Simulation summary

α-cristobalite SiO2(101) with 4.9 single silanols per nm², reaction O-[C3H9Si]* + MoO2Cl2 → O-MoOCl2(O[C3H9Si])* at a full inhibitor layer of (dimethylamino)trimethylsilane (bound by SiMe3(NMe2) + H* → SiC3H9* + C2H7N; 2.5 per nm²), less one molecule per cell,, 1.63 nm² cell, gas at 10 Pa; transition-state theory on rev-vdW-DF2//r2SCAN+rVV10 (remark: not checked against measurements; with estimated vibrations); log10 of the surface reaction rate constant relative to the adsorbed state, k in s⁻¹, T = 400 °C: -3.6
amorphous Si3N4 with 4.3 NH2 and 4.3 NH per nm², reaction [C2H3O2]* + Ru(dmpd)2 → dmpd* + [C2H3O2]Ru(dmpd) (Ru(dmpd)2 = bis(2,4-dimethylpentadienyl)ruthenium) at a full inhibitor layer of acetic acid (bound by AcOH + NH2* → C2H3O2* + NH3; 4.3 per nm²), less one molecule per cell,, 1.16 nm² cell, gas at 10 Pa; transition-state theory on ωB97M-V//r2SCAN+rVV10 (remark: not checked against measurements; from a constrained structure, not a true saddle; its edge-sharing tetrahedra may be unusually reactive; one patch of a glass that a learned potential made; the slab has a lower form; with estimated vibrations); log10 of the surface reaction rate constant relative to the adsorbed state, k in s⁻¹, T = 250 °C: -31.7
a-Al₂O₃ with an OH site density of 7.2 sites/nm², reaction O-H* + Ru(EtCp)2 → O-Ru(EtCp)* + EtCpH (Ru(EtCp)2 = bis(ethylcyclopentadienyl)ruthenium) at a full inhibitor layer of aniline (bound by aniline + OH* → C6H6N* + H2O; 4.5 per nm²), less one molecule per cell,, 1.11 nm² cell, gas at 10 Pa; transition-state theory on rev-vdW-DF2//r2SCAN+rVV10 (remark: not checked against measurements; a surface atom is drawn up, over an unknown barrier; crowded by its periodic images; from a constrained structure, not a true saddle; one patch of a glass that a learned potential made; the slab has a lower form; with estimated vibrations); log10 of the surface reaction rate constant relative to the adsorbed state, k in s⁻¹, T = 250 °C: -31.8
a-HfO₂ with an OH site density of 6.7 sites/nm², reaction O-H* + Hf(MeCp)2Me(OMe) → O-Hf(MeCp)2Me* + MeOH (Hf(MeCp)2Me(OMe) = methoxo(methyl)bis(methylcyclopentadienyl)hafnium) at a full inhibitor layer of butylphosphonic acid (bound by BuPO3H2 + OH* → PC4H10O3* + H2O; 3.3 per nm²), less one molecule per cell,, 1.19 nm² cell, gas at 10 Pa; transition-state theory on optB88-vdW//r2SCAN+rVV10 (remark: not checked against measurements; from a constrained structure, not a true saddle; one patch of a glass that a learned potential made; with estimated vibrations); log10 of the surface reaction rate constant relative to the adsorbed state, k in s⁻¹, T = 250 °C: 1.5
bare Ru(0001), reaction Ru(tmm)(CO)3 → Ru(tmm)(CO)3* (between the inhibitors; Ru(tmm)(CO)3 = tricarbonyl(trimethylenemethane)ruthenium) at a full inhibitor layer of acetylacetone (enol) (bound by Hacac → C5H7O2* + ½ H2; 2.5 per nm²), less one molecule per cell,, 1.57 nm² cell, gas at 10 Pa; transition-state theory on optB88-vdW//r2SCAN+rVV10 (remark: not checked against measurements; from a constrained structure, not a true saddle; the top may be a constrained point on the way into the layer; with estimated vibrations); log10 of the surface reaction rate constant relative to the adsorbed state, k in s⁻¹, T = 250 °C: 10.1
pristine W(110), reaction [C2H3O2]* + HfCpCl3 → Cl* + [C2H3O2]Hf(C5H5)Cl2* (HfCpCl3 = trichloro(cyclopentadienyl)hafnium) at a full inhibitor layer of acetic acid (bound by AcOH → C2H3O2* + ½ H2; 7.4 per nm²), 1.48 nm² cell, gas at 10 Pa; transition-state theory on rev-vdW-DF2//r2SCAN+rVV10 (remark: not checked against measurements; from a constrained structure, not a true saddle; with estimated vibrations); log10 of the surface reaction rate constant relative to the adsorbed state, k in s⁻¹, T = 250 °C: -33.4
hydroxylated ZrO₂(1̄11) in the monoclinic phase, with 4.5 bridging OH/nm², reaction O-[C3H9Si]* + Ru(EtCp)2 → O-Ru(EtCp)* + [C3H9Si]EtCp (Ru(EtCp)2 = bis(ethylcyclopentadienyl)ruthenium) at a full inhibitor layer of (dimethylamino)trimethylsilane (bound by SiMe3(NMe2) + H* → SiC3H9* + C2H7N; 3.0 per nm²), less one molecule per cell,, 1.33 nm² cell, gas at 10 Pa; transition-state theory on rev-vdW-DF2//r2SCAN+rVV10 (remark: not checked against measurements; from a constrained structure, not a true saddle; with estimated vibrations); log10 of the surface reaction rate constant relative to the adsorbed state, k in s⁻¹, T = 250 °C: -33.9